Calculated properties

SrPbSn2O6 in I-42m was studied in HLE17, where its directionally averaged hole effective mass (harmonic mean) equals 1.755 m₀.